Calculated properties

| Formula | Space group | Method | Calculated widest gap near the Fermi level [eV] | Calculated gap between filled and empty levels [eV] |
|---|---|---|---|---|
| PbGaBO4 | Pnma | HSE06 | 4.306 | 4.306 |